compound, functional, "shortest C-Co distance (adsorbate C, surface Co) [Å]", longest C-C bond length in the adsorbate [Å], d_max(C-H) within the adsorbate [Å]
CHCHCCHC/Co(0001), rev-vdW-DF2, 1.85, 1.44, 1.12